A (11-20) slab of CuAuPt2 in P63/mmc (film thickness 5.5 Å) was studied in r²SCAN, where its near-Fermi-level density of states (DOS, window half-width ≈ 0.2 eV) equals 0.907 states/eV per atom.

Within HSE06, a (11-20) slab of AgPdV2S4 in P-3m1 (film thickness 6.2 Å) is found to have a near-Fermi-level density of states (DOS, window half-width ≈ 0.2 eV) of 0.228 states/eV per atom.

A (100) slab of AlPtCa in Pnma (film thickness 10.6 Å) was studied in HSE06 (remark: doubtful), where its near-Fermi-level density of states (DOS, window half-width ≈ 0.2 eV) equals 0.477 states/eV per atom.

Within LDA, Zr2PtPdGa2 in P-6m2 is found to have a near-Fermi-level density of states (DOS, window half-width ≈ 0.2 eV) of 0.619 states/eV per atom.

Within MS-B86bl, a (100) slab of CaBe2Ge2-type Pd2SrSb2 (film thickness 6.9 Å) is found to have a near-Fermi-level density of states (DOS, window half-width ≈ 0.2 eV) of 0.678 states/eV per atom.

Ti3VCN3 in R3m was studied in r²SCAN, where its near-Fermi-level density of states (DOS, window half-width ≈ 0.2 eV) equals 0.414 states/eV per atom.

A (001) slab of Au3Pd4Ta2 in C2/m (film thickness 16.3 Å) was studied in r²SCAN, where its near-Fermi-level density of states (DOS, window half-width ≈ 0.2 eV) equals 0.440 states/eV per atom.

A (100) slab of ZrPdAs2 in P4/nmm (film thickness 9.7 Å) was studied in r²SCAN, where its near-Fermi-level density of states (DOS, window half-width ≈ 0.2 eV) equals 0.512 states/eV per atom.